Q: What does r²SCAN give for the (110) surface of Fe5Pt2PdNi2 (P4/mmm) (3.7 Å film)?
A: The E$_{vac}$ − E$_{F}$ is 4.78 eV.

Q: What does PET-MAD-S 1.6 (machine-learned potential) give for SrS$_{3}$ (P$\bar{4}$2$_{1}$m)?
A: The ΔH$_{f}$ is -1.24 eV/atom.